First-principles data

crystal & symmetry & functional & shear modulus (Hill average) [GPa] & Young's modulus (Hill average) [GPa] & elastic constant C11 [GPa] & elastic constant C12 [GPa] & elastic constant C13 [GPa] & elastic constant C33 [GPa] \\
\hline
Co$_{3}$Ni$_{4}$ & R3, rhombohedral & MEAM (force field) & 88.88 & 232.3 & 333.5 & 143.5 & 125.7 & 349.6 \\
Hf$_{4}$RuAlC$_{2}$ & P$\bar{6}$m2, hexagonal & PET-OMat-S (machine-learned potential) & 83.35 & 211.4 & 269.1 & 88.61 & 88.01 & 303.9 \\